Within scalar-relativistic Hartree-Fock, an isolated pair of neutral Te and Lu atoms (lowest electronic state found, relative to the separate atoms) (remark: not checked against measurements) is found to have an E_int at R = 0.9 Å of 448.9 eV, an E_int at R = 1 Å of 289.1 eV, an E_int at R = 1.1 Å of 191.1 eV, an E_int at R = 1.2 Å of 128.1 eV, an E_int at R = 1.3 Å of 86.81 eV and an E_int at R = 1.4 Å of 59.48 eV.
L12 PdCu3 (space group Pm-3m) was studied in r2SCAN + Boltzmann transport with electron-phonon scattering (remark: this method missed its lab check), where its electron-phonon resistivity ρ_e-ph at T = 295 K equals 2.75 micro-ohm cm and its electron mean free path at 295 K, ρλ/ρ_ph equals 29.4 nm.
Al adatom on a free-standing h-BN monolayer with a 21.8° 5-7 grain boundary with N-N bonds (adsorbed from above) was studied in r2SCAN+rVV10 (remark: this method missed its lab check), where its z (mid-plane of the sheet = 0) equals 2.37 Å.
Within DD-PBE0 on r2SCAN+rVV10 geometries, rutile TiO2 codoped with 1 Al_Ti and 1 Ta_Ti per 16 f.u. (lowest arrangement found, stress-free, space group Fmmm) (remark: not checked against measurements) is found to have a calculated E_gap of 3.09 eV.
Within transition-state theory on RPBE, a single Ru adatom at a B step (with a triangular microfacet) of fcc Co(111) (remark: the same calculation in r2SCAN+rVV10 missed its lab check on barriers) is found to have a single-path rate of adatom descent at the step via the hopping mechanism at 25 °C of 0.0011 s⁻¹, a single-path rate of adatom descent at the step via the hopping mechanism at 100 °C of 1.3 s⁻¹, a single-path rate of adatom descent at the step via the hopping mechanism at 250 °C of 4000 s⁻¹ and a single-path rate of adatom descent at the step via the hopping mechanism at 400 °C of 350000 s⁻¹.
The band of the scissor of SiH2 bonded to Si (mixed with the scissor of SiH2 bonded to Ge and Si; one mode per cell) at the reacting site after the step Si2H6(g) → Si2H5* + H* (at the two atoms of one dimer (bare Si and bare Ge)) on (2×1) reconstruction of clean Si(001) (cell area 2.4 nm²) was studied in rev-vdW-DF2 (remark: the product may have lower forms), where its wave number (harmonic) equals 865 cm-1.
Within RPBE on rescaled rev-vdW-DF2 geometries, O in place of one Ir atom 3.5 Å below the Si-terminated IrSi(011) surface (axes b < a < c, O relaxes off the site) (remark: the same calculation in rev-vdW-DF2 missed its lab check on pure metals) is found to have a formation energy of substitutional O on the Ir site relative to H2O(g) − H2(g) and Ir(s) of 2.30 eV.
A free-standing (111) nanofilm (thickness 0.66 nm) of rhodium (space group Fm-3m) (3 atomic planes, ordered array of 8 Cl adatoms per nm² on the upper surface) was studied in DFT-r2SCAN (remark: this method missed its lab check on elements' work functions), where its electron work function W, mean of the top and bottom sides equals 5.14 eV.
Within HSE06 on r2SCAN geometries, an O atom (bonded to 2 In, 1 Ga and 1 Zn; 2.72 Å from the defect) at interstitial H (charge +1; as a hydroxyl; nearest metals Zn at 2.5 Å, In at 2.6 Å, In at 2.7 Å, In at 2.9 Å and In at 3.2 Å) in amorphous 2:1:1 indium-gallium-zinc oxide (remark: such values missed their lab check; a learned potential made the glass) is found to have a nuclear quadrupole coupling constant C_Q of ¹⁷O of -2.47 MHz.
Within ωB97M-V/SMD//B3LYP-D4, the third transition state in the aqueous cleavage of the Si-N bond of Si(OH)3-NHSiH3 (a cluster model of silicon nitride) by HO2⁻ (keeping its O-O bond) (3 further explicit waters, etchant at 1 mol/L, associative path; at this point: H transfer) is found to have a Wiberg bond index of the Si–N bond to the leaving group of 0.36, an IAO net charge q(Si) of the central atom of 1.83 e and a leaving N atom charge (IAO) of -0.94 e.
cleavage of iodine from surface-bound SiFI2, with SiFI and I both staying adsorbed, on tetragonal WSi2(112) terminated by silicon was studied in RPBE//rev-vdW-DF2 (remark: the surface itself rearranges), where its forward barrier E_a,fwd, referenced to the adsorbed reactant equals 0.03 eV.
Within HSE06 on r2SCAN geometries, an In atom (bonded to 4 O; to 5 O without the defect; 2.79 Å from the defect) at an O vacancy holding two H (charge 0; as two H on metals; the missing O was bonded to 3 In and 1 Ga; nearest metals Ga at 1.9 Å, In at 2.3 Å, In at 2.4 Å, In at 2.8 Å and In at 3.6 Å) in amorphous InGaZnO4 of low density (5.53 g/cm³) (remark: such values missed their lab check, which had only other elements; a learned potential made the glass; includes a lasting rearrangement of the glass) is found to have a ¹¹⁵In quadrupolar coupling constant C_Q of -231 MHz.